- elemental silicon-I, selenium–sulfur defect pair (Se_{Si}–S_{Si}), net spin 1 μB at charge +1 and 0 μB at charge 0: HSE06 (remark: depends on the cell's size; such energies were too low in their lab check) vertical photoluminescence energy for electron capture at charge +1 0.10 eV, vertical defect-to-conduction-band transition energy, initial charge 0 0.13 eV, classical (Franck-Condon) emission energy for radiative hole capture at charge 0 1.01 eV, E_opt (vertical), hole photoionization to the valence band from charge +1 1.04 eV
- baddeleyite (zirconium(IV) oxide), vanadium substitutional on zirconium, net spin 1 μB at charge +2 and 0 μB at charge +1: DD-r2SCAN (remark: the same atoms are lower as another defect; such values missed their lab check) vertical photoluminescence energy for electron capture at charge +2 3.86 eV
- o-hafnium(IV) oxide (Pca2₁), carbon substitutional on oxygen (C_{O}), on the O site with 4 Hf neighbours at a mean 2.18 Å, net spin 0 μB at charge +2 and 1 μB at charge +1, in a metastable form at charge +1: HISS (remark: it has rearranged away from the named sites; such values missed their lab check) vertical photoluminescence energy for electron capture at charge +2 0.55 eV, vertical defect-to-conduction-band transition energy, initial charge +1 3.06 eV, classical (Franck-Condon) emission energy for radiative hole capture at charge +1 3.91 eV, E_opt (vertical), hole photoionization to the valence band from charge +2 6.42 eV
- 4H-SiC (P63mc), Al on Si's site next to Al on Si's site, on the hexagonal site of Si and the hexagonal site of Si, net spin 1 μB at charge -1 and 0 μB at charge -2: HSE06 (remark: the pair isn't bound at some charges; such energies were too low in their lab check) vertical photoluminescence energy for electron capture at charge -1 1.96 eV, vertical defect-to-conduction-band transition energy, initial charge -2 2.59 eV, classical (Franck-Condon) emission energy for radiative hole capture at charge -2 0.55 eV, E_opt (vertical), hole photoionization to the valence band from charge -1 1.18 eV